arsenopyrite-type FeAsSe, (010) slab, 14.5 Å thick film by WC -> work function 4.66 eV
HfIrCoIn in F-43m, (110) slab, 9.0 Å thick film by DFT-LDA -> work function 4.49 eV